Calculated properties

harmonic transition-state theory on RPBE//rev-vdW-DF2 run on Al(CH₂CHCH₂)(CH₃)₂* → Al(CH₃)₂* + CH₂CHCH₂* on Al/Ni-terminated NiAl(110) (remark: the saddle has no imaginary mode on a rigid slab) finished: log10(kf/s⁻¹) at 200 °C = 11.7, log10(kf/s⁻¹) at 300 °C = 12.0, log10(kf/s⁻¹) at 400 °C = 12.2, log₁₀(k_−1/s⁻¹), reverse step, per site with θ = 1 for each reacting adsorbate, T = 300 °C = 7.9, log10 of the reactive sticking probability at 300 °C = -7.1
harmonic transition-state theory on r²SCAN+rVV10//rev-vdW-DF2 run on CH₃CH₂CH₃(a) → CH₃CH₂CH₂(a) + H(a) on the Al-terminated (110) face of Al₃Ti (remark: the same calculation in rev-vdW-DF2 missed its lab check on barriers) finished: log10(kf/s⁻¹) at 200 °C = -4.5, log10(kf/s⁻¹) at 300 °C = -1.6, log10(kf/s⁻¹) at 400 °C = 0.3, log₁₀(k_−1/s⁻¹), reverse step, per site with θ = 1 for each reacting adsorbate, T = 300 °C = 3.7, log10 of the reactive sticking probability at 300 °C = -14.4
harmonic transition-state theory on optB88-vdW//rev-vdW-DF2 run on reaction cyclo[CCHCHCHCH]* → cyclo[CCCHCHCH]* + H* on Al-terminated γ-TiAl(110) (remark: the same calculation in rev-vdW-DF2 missed its lab check on barriers) finished: log10(kf/s⁻¹) at 200 °C = 12.8, log10(kf/s⁻¹) at 300 °C = 12.9, log10(kf/s⁻¹) at 400 °C = 13.0, log₁₀(k_−1/s⁻¹), reverse step, per site with θ = 1 for each reacting adsorbate, T = 300 °C = 2.3
harmonic transition-state theory on RPBE//rev-vdW-DF2 run on CH₂NH₂(a) → CH₂NH(a) + H(a) on the Si-terminated (111) face of CoSi₂ finished: log10(kf/s⁻¹) at 200 °C = 2.8, log10(kf/s⁻¹) at 300 °C = 4.6, log10(kf/s⁻¹) at 400 °C = 5.8, log₁₀(k_−1/s⁻¹), reverse step, per site with θ = 1 for each reacting adsorbate, T = 300 °C = 1.1
harmonic transition-state theory on RPBE//rev-vdW-DF2 run on the reaction Ta((CH3)3CN)(N(CH3)2)N* → Ta((CH3)3CN)(N(CH3)2)* + N* on N-terminated ε-TaN(10-11) finished: log10(kf/s⁻¹) at 200 °C = 2.6, log10(kf/s⁻¹) at 300 °C = 4.4, log10(kf/s⁻¹) at 400 °C = 5.7, log₁₀(k_−1/s⁻¹), reverse step, per site with θ = 1 for each reacting adsorbate, T = 300 °C = 9.7
harmonic transition-state theory on rev-vdW-DF2 run on CHCHCCHC* → CCHCCHC* + H* on Ni(111) (remark: this method missed its lab check on barriers) finished: log10(kf/s⁻¹) at 200 °C = 6.4, log10(kf/s⁻¹) at 300 °C = 7.6, log10(kf/s⁻¹) at 400 °C = 8.4, log₁₀(k_−1/s⁻¹), reverse step, per site with θ = 1 for each reacting adsorbate, T = 300 °C = 8.0
harmonic transition-state theory on r²SCAN+rVV10//rev-vdW-DF2 run on CHNH* → CNH* + H* on Ru(101̄1) (remark: the same calculation in rev-vdW-DF2 missed its lab check on barriers) finished: log10(kf/s⁻¹) at 200 °C = 7.6, log10(kf/s⁻¹) at 300 °C = 8.6, log10(kf/s⁻¹) at 400 °C = 9.4, log₁₀(k_−1/s⁻¹), reverse step, per site with θ = 1 for each reacting adsorbate, T = 300 °C = 5.3
harmonic transition-state theory on rev-vdW-DF2 run on CH₃OH(a) → CH₃O(a) + H(a) on the Al-terminated (110) face of Al₃Ta (remark: this method missed its lab check on barriers) finished: log10(kf/s⁻¹) at 200 °C = 9.5, log10(kf/s⁻¹) at 300 °C = 10.1, log10(kf/s⁻¹) at 400 °C = 10.5, log₁₀(k_−1/s⁻¹), reverse step, per site with θ = 1 for each reacting adsorbate, T = 300 °C = 2.1, log10 of the reactive sticking probability at 300 °C = -0.3
harmonic transition-state theory on r²SCAN+rVV10//rev-vdW-DF2 run on breakup of surface-bound SiIOC(CH₃)(CHC(CH₃)(O)) into surface-bound acac and SiI fragments on the PtSi(011) slab terminated by silicon (bulk cell edges b < a < c), acac: acetylacetonate (remark: the same calculation in rev-vdW-DF2 missed its lab check on barriers; a much lower path may exist) finished: log10(kf/s⁻¹) at 200 °C = -6.0, log10(kf/s⁻¹) at 300 °C = -2.4, log10(kf/s⁻¹) at 400 °C = 0.1, log₁₀(k_−1/s⁻¹), reverse step, per site with θ = 1 for each reacting adsorbate, T = 300 °C = 2.6
harmonic transition-state theory on r²SCAN+rVV10//rev-vdW-DF2 run on splitting of surface-bound MoH₂ into surface-bound MoH and one hydrogen adatom on the (001) face of beta-Mo₂N terminated by molybdenum and nitrogen (remark: the same calculation in rev-vdW-DF2 missed its lab check on barriers) finished: log10(kf/s⁻¹) at 200 °C = 5.9, log10(kf/s⁻¹) at 300 °C = 7.3, log10(kf/s⁻¹) at 400 °C = 8.3, log₁₀(k_−1/s⁻¹), reverse step, per site with θ = 1 for each reacting adsorbate, T = 300 °C = 11.6
harmonic transition-state theory on rev-vdW-DF2 run on the reaction CH3C(CH)CH2* → CH3C(CH)CH* + H* on Al/Sc-terminated Al3Sc(111) (remark: this method missed its lab check on barriers) finished: log10(kf/s⁻¹) at 200 °C = 9.4, log10(kf/s⁻¹) at 300 °C = 10.1, log10(kf/s⁻¹) at 400 °C = 10.5, log₁₀(k_−1/s⁻¹), reverse step, per site with θ = 1 for each reacting adsorbate, T = 300 °C = 5.1
harmonic transition-state theory on RPBE//rev-vdW-DF2 run on PH₃* → PH₂* + H* on Ir(111) (remark: the saddle is mainly another motion than the bond's breaking) finished: log10(kf/s⁻¹) at 200 °C = 8.4, log10(kf/s⁻¹) at 300 °C = 9.0, log10(kf/s⁻¹) at 400 °C = 9.4, log₁₀(k_−1/s⁻¹), reverse step, per site with θ = 1 for each reacting adsorbate, T = 300 °C = 3.8, log10 of the reactive sticking probability at 300 °C = 0.0
harmonic transition-state theory on r²SCAN+rVV10//rev-vdW-DF2 run on adsorbed Si₂H₆ + adsorbed F → adsorbed SiH₃SiH₂ + adsorbed HF on Si-terminated tetragonal WSi₂(112) (remark: the same calculation in rev-vdW-DF2 missed its lab check on barriers) finished: common logarithm of the rate constant of the forward reaction in s⁻¹ per site, at 200 °C and unit coverages = -8.5, common logarithm of the rate constant of the forward reaction in s⁻¹ per site, at 300 °C and unit coverages = -4.9, common logarithm of the rate constant of the forward reaction in s⁻¹ per site, at 400 °C and unit coverages = -2.4, log₁₀(k_−1/s⁻¹), reverse step, per site with θ = 1 for each reacting adsorbate, T = 300 °C = 2.4
harmonic transition-state theory on r²SCAN+rVV10//rev-vdW-DF2 run on cyclo[C(CHCH₂)CHCHCHCH]_ads → cyclo[C(CHCH)CHCHCHCH]_ads + H_ads at the cobalt (0001) surface (remark: the same calculation in rev-vdW-DF2 missed its lab check on barriers) finished: log10(kf/s⁻¹) at 200 °C = 8.2, log10(kf/s⁻¹) at 300 °C = 9.0, log10(kf/s⁻¹) at 400 °C = 9.7, log₁₀(k_−1/s⁻¹), reverse step, per site with θ = 1 for each reacting adsorbate, T = 300 °C = 7.2
harmonic transition-state theory on r²SCAN+rVV10//rev-vdW-DF2 run on MoO₂(CH₃)Cl + H → MoO₂Cl + CH₄ reaction with all species adsorbed on Mo(110) (remark: the same calculation in rev-vdW-DF2 missed its lab check on barriers; the saddle is only one stage's, and another may be higher; DFT didn't follow the whole path) finished: common logarithm of the rate constant of the forward reaction in s⁻¹ per site, at 200 °C and unit coverages = 1.4, common logarithm of the rate constant of the forward reaction in s⁻¹ per site, at 300 °C and unit coverages = 3.6, common logarithm of the rate constant of the forward reaction in s⁻¹ per site, at 400 °C and unit coverages = 5.1, log₁₀(k_−1/s⁻¹), reverse step, per site with θ = 1 for each reacting adsorbate, T = 300 °C = 5.7
harmonic transition-state theory on RPBE//rev-vdW-DF2 run on B–F bond cleavage in adsorbed BF on W(110), leaving B* and F* finished: log10(kf/s⁻¹) at 200 °C = -3.0, log10(kf/s⁻¹) at 300 °C = -0.4, log10(kf/s⁻¹) at 400 °C = 1.5, log₁₀(k_−1/s⁻¹), reverse step, per site with θ = 1 for each reacting adsorbate, T = 300 °C = 5.0
harmonic transition-state theory on optB88-vdW//rev-vdW-DF2 run on cyclo[CH₂CH₂CH₂CHCH]* ⟶ cyclo[CH₂CH₂CHCHCH]* + H* on Mo₃Si(110) with Si termination (remark: the same calculation in rev-vdW-DF2 missed its lab check on barriers) finished: log10(kf/s⁻¹) at 200 °C = 5.7, log10(kf/s⁻¹) at 300 °C = 7.0, log10(kf/s⁻¹) at 400 °C = 8.0, log₁₀(k_−1/s⁻¹), reverse step, per site with θ = 1 for each reacting adsorbate, T = 300 °C = 8.7, log10 of the reactive sticking probability at 300 °C = -3.9
harmonic transition-state theory on r²SCAN+rVV10//rev-vdW-DF2 run on reaction Rh(EtCp)(chd)* + O* → Rh(chd)* + cyclo[C(CH2CH3)(O)CHCHCHCH]* on Rh(111), chd: 1,3-cyclohexadiene (remark: the same calculation in rev-vdW-DF2 missed its lab check on barriers; the path may rise further; a lower path, on which other bonds change too, may exist; only an estimate, as no saddle converged; the slab's lower magnetic state isn't used) finished: common logarithm of the rate constant of the forward reaction in s⁻¹ per site, at 200 °C and unit coverages = 3.7, common logarithm of the rate constant of the forward reaction in s⁻¹ per site, at 300 °C and unit coverages = 5.2, common logarithm of the rate constant of the forward reaction in s⁻¹ per site, at 400 °C and unit coverages = 6.2, log₁₀(k_−1/s⁻¹), reverse step, per site with θ = 1 for each reacting adsorbate, T = 300 °C = -3.4
harmonic transition-state theory on RPBE//rev-vdW-DF2 run on CuO* → Cu* + O* on Cu(111) (remark: the saddle has no imaginary mode on a rigid slab) finished: log10(kf/s⁻¹) at 200 °C = 11.6, log10(kf/s⁻¹) at 300 °C = 11.7, log10(kf/s⁻¹) at 400 °C = 11.8, log₁₀(k_−1/s⁻¹), reverse step, per site with θ = 1 for each reacting adsorbate, T = 300 °C = 10.7
harmonic transition-state theory on optB88-vdW//rev-vdW-DF2 run on AlCl₂I(ads) → AlClI(ads) + Cl(ads) on Al-terminated θ-phase CuAl₂(001) (remark: the same calculation in rev-vdW-DF2 missed its lab check on barriers) finished: log10(kf/s⁻¹) at 200 °C = 8.8, log10(kf/s⁻¹) at 300 °C = 9.5, log10(kf/s⁻¹) at 400 °C = 9.9, log₁₀(k_−1/s⁻¹), reverse step, per site with θ = 1 for each reacting adsorbate, T = 300 °C = 9.3, log10 of the reactive sticking probability at 300 °C = 0.0
harmonic transition-state theory on RPBE//rev-vdW-DF2 run on the reaction cyclo[CH(SiH2)CHCHCHCH]* → cyclo[CH(SiH)CHCHCHCH]* + H* on Si-terminated tetragonal MoSi2(112) (remark: the surface itself rearranges; the saddle has no imaginary mode on a rigid slab) finished: log10(kf/s⁻¹) at 200 °C = 9.5, log10(kf/s⁻¹) at 300 °C = 10.2, log10(kf/s⁻¹) at 400 °C = 10.7, log₁₀(k_−1/s⁻¹), reverse step, per site with θ = 1 for each reacting adsorbate, T = 300 °C = 8.4
harmonic transition-state theory on RPBE//rev-vdW-DF2 run on the reaction SiClI3* → SiI3* + Cl* on Ni-terminated δ-Ni2Si(100) (axes b < a < c) (remark: DFT didn't follow the whole path) finished: log10(kf/s⁻¹) at 200 °C = 11.1, log10(kf/s⁻¹) at 300 °C = 11.3, log10(kf/s⁻¹) at 400 °C = 11.4, log₁₀(k_−1/s⁻¹), reverse step, per site with θ = 1 for each reacting adsorbate, T = 300 °C = 0.1, log10 of the reactive sticking probability at 300 °C = -1.9
harmonic transition-state theory on r²SCAN+rVV10//rev-vdW-DF2 run on surface reaction SiH₃SiHSiH₃_ads → SiH₃SiH_ads + SiH₃_ads on NbSi₂(101̄2), Si termination (remark: the same calculation in rev-vdW-DF2 missed its lab check on barriers) finished: log10(kf/s⁻¹) at 200 °C = 9.6, log10(kf/s⁻¹) at 300 °C = 10.2, log10(kf/s⁻¹) at 400 °C = 10.6, log₁₀(k_−1/s⁻¹), reverse step, per site with θ = 1 for each reacting adsorbate, T = 300 °C = 5.5
harmonic transition-state theory on r²SCAN+rVV10//rev-vdW-DF2 run on the reaction SiHOCH(CH2N(CH3)2)(CH3)* → dmap* + SiH* on Ni/Si-terminated NiSi(010) (axes b < a < c), dmap: 1-dimethylamino-2-propoxide (remark: the same calculation in rev-vdW-DF2 missed its lab check on barriers) finished: log10(kf/s⁻¹) at 200 °C = 11.7, log10(kf/s⁻¹) at 300 °C = 11.8, log10(kf/s⁻¹) at 400 °C = 11.9, log₁₀(k_−1/s⁻¹), reverse step, per site with θ = 1 for each reacting adsorbate, T = 300 °C = 7.3
harmonic transition-state theory on RPBE//rev-vdW-DF2 run on CH₃CH₂CH₂* → CH₃CH₂CH* + H* on N/Ti-terminated TiN(100) finished: log10(kf/s⁻¹) at 200 °C = -11.5, log10(kf/s⁻¹) at 300 °C = -7.4, log10(kf/s⁻¹) at 400 °C = -4.5, log₁₀(k_−1/s⁻¹), reverse step, per site with θ = 1 for each reacting adsorbate, T = 300 °C = 6.8
harmonic transition-state theory on optB88-vdW//rev-vdW-DF2 run on CH₃NCH₂* → CH₃NCH* + H* on Si-terminated TiSi(210) (b < c < a) (remark: the same calculation in rev-vdW-DF2 missed its lab check on barriers) finished: log10(kf/s⁻¹) at 200 °C = 6.1, log10(kf/s⁻¹) at 300 °C = 7.4, log10(kf/s⁻¹) at 400 °C = 8.2, log₁₀(k_−1/s⁻¹), reverse step, per site with θ = 1 for each reacting adsorbate, T = 300 °C = 8.1, log10 of the reactive sticking probability at 300 °C = 0.0
harmonic transition-state theory on r²SCAN+rVV10//rev-vdW-DF2 run on HCN* → CN* + H* on Al/Ir-terminated IrAl(110) (remark: the same calculation in rev-vdW-DF2 missed its lab check on barriers) finished: log10(kf/s⁻¹) at 200 °C = 3.4, log10(kf/s⁻¹) at 300 °C = 5.2, log10(kf/s⁻¹) at 400 °C = 6.5, log₁₀(k_−1/s⁻¹), reverse step, per site with θ = 1 for each reacting adsorbate, T = 300 °C = 0.1, log10 of the reactive sticking probability at 300 °C = 0.0